Calculated properties

* otherwise clean InAs(110), reaction C2H5* + H* → C2H6(g) (recombinative desorption) at two bonded surface atoms (In-C2H5 and As-H), 1.57 nm² cell: ωB97M-V//r2SCAN+rVV10 (remark: r2SCAN+rVV10 missed its lab check on barriers) activation energy 1.71 eV, reverse reaction barrier relative to the adsorbed product state 2.41 eV
* amorphous TiSi2O6, reaction Si-O + H2O → Si-OH + H-O of one molecule with one Si-O bond, mean over 3 typical bonds: PBE0-D3(BJ) on r2SCAN+rVV10 geometries (remark: barely checked against measurements; a learned potential made the glass; probably about 0.2 eV too low, to judge by coupled cluster on molecules; the search is unsure in glasses with a metal; at some sites the attacked bond doesn't fully break; at some sites a higher saddle may lie on the way; at some sites it includes the molecule's move from another atom, where it may react more easily) reaction barrier measured from the molecule's most stable state beside the bond 1.78 eV
* α-cristobalite SiO₂(101) with 4.9 NH₂ per 100 Å², etch step (*O)3Si(OH) + H2O(g) + H2O(g) → (*O)2Si(OH)2 + *OH + H2O(g) (H2O breaking the Si-O back bond, with a second H2O as the proton's relay), 1.63 nm² cell: r2SCAN+rVV10 (remark: this method missed its lab check on barriers; a lower path may exist; the surface is metastable, as it has a lower form) E_act (adsorbed reactants → TS) 1.63 eV, ETS (relative to separated reactants) 0.39 eV, activation energy of the reverse reaction starting from the adsorbed products 0.37 eV
* chlorine-terminated silicon (111) with one Si-Cl bond per top-layer atom, etch step (*Si)3SiCl + H2O(g) → (*Si)3Si(OH) + HCl(g) (H2O replacing Cl), 1.15 nm² cell: rev-vdW-DF2//r2SCAN+rVV10 (remark: r2SCAN+rVV10 missed its lab check on barriers) E_act (adsorbed reactants → TS) 1.01 eV, ETS (relative to separated reactants) 0.90 eV, activation energy of the reverse reaction starting from the adsorbed products 1.02 eV, ΔE_overall (maximum of later-state minus earlier-state energy, incl. desorption) 1.01 eV